First-principles data

formula	space group	theory	result
LaRuSi2	P21/m	r2SCAN	La a-axis RMS displacement at 298 K 0.077 angstrom; square root of the b-axis mean-square displacement of La at 298 K 0.073 angstrom; rms vibrational amplitude of lanthanum in the c direction at 298 K 0.064 angstrom; Ru a-axis RMS displacement at 298 K 0.059 angstrom; square root of the b-axis mean-square displacement of Ru at 298 K 0.068 angstrom; rms vibrational amplitude of ruthenium in the c direction at 298 K 0.062 angstrom
Ga2Al2GeO8	C2/m	r2SCAN	Ge a-axis RMS displacement at 298 K 0.064 angstrom; square root of the b-axis mean-square displacement of Ge at 298 K 0.051 angstrom; rms vibrational amplitude of germanium in the c direction at 298 K 0.055 angstrom; O a-axis RMS displacement at 298 K 0.069 angstrom; square root of the b-axis mean-square displacement of O at 298 K 0.062 angstrom; rms vibrational amplitude of oxygen in the c direction at 298 K 0.069 angstrom
rhombohedral InS	No. 166	r²SCAN+rVV10	rms vibrational amplitude of indium in the c direction at 298 K 0.132 angstrom; rms vibrational amplitude of indium in a direction perpendicular to c at 298 K 0.110 angstrom; rms vibrational amplitude of sulfur in the c direction at 298 K 0.127 angstrom; rms vibrational amplitude of sulfur in a direction perpendicular to c at 298 K 0.108 angstrom
MnPd2O6	P-31m	r²SCAN+rVV10	rms vibrational amplitude of manganese in the c direction at 298 K 0.091 angstrom; rms vibrational amplitude of manganese in a direction perpendicular to c at 298 K 0.054 angstrom; rms vibrational amplitude of palladium in the c direction at 298 K 0.087 angstrom; rms vibrational amplitude of palladium in a direction perpendicular to c at 298 K 0.050 angstrom; rms vibrational amplitude of oxygen in the c direction at 298 K 0.092 angstrom; rms vibrational amplitude of oxygen in a direction perpendicular to c at 298 K 0.069 angstrom
tetragonal InMnMgO4	No. 91	r²SCAN+U	rms vibrational amplitude of oxygen in the c direction at 298 K 0.080 angstrom; rms vibrational amplitude of oxygen in a direction perpendicular to c at 298 K 0.074 angstrom
orthorhombic Sr4Ba3O7	No. 71	r2SCAN	Ba a-axis RMS displacement at 298 K 0.088 angstrom; square root of the b-axis mean-square displacement of Ba at 298 K 0.084 angstrom; rms vibrational amplitude of barium in the c direction at 298 K 0.088 angstrom; Sr a-axis RMS displacement at 298 K 0.087 angstrom; square root of the b-axis mean-square displacement of Sr at 298 K 0.092 angstrom; rms vibrational amplitude of strontium in the c direction at 298 K 0.086 angstrom
monoclinic MnZnSi2O6	No. 15	r²SCAN+U	Zn a-axis RMS displacement at 298 K 0.093 angstrom; square root of the b-axis mean-square displacement of Zn at 298 K 0.090 angstrom; rms vibrational amplitude of zinc in the c direction at 298 K 0.077 angstrom; Mn a-axis RMS displacement at 298 K 0.094 angstrom; square root of the b-axis mean-square displacement of Mn at 298 K 0.088 angstrom; rms vibrational amplitude of manganese in the c direction at 298 K 0.071 angstrom
MgGaAlTe2Se2	P1	r²SCAN+rVV10	Se a-axis RMS displacement at 298 K 0.113 angstrom; square root of the b-axis mean-square displacement of Se at 298 K 0.116 angstrom; rms vibrational amplitude of selenium in the c direction at 298 K 0.109 angstrom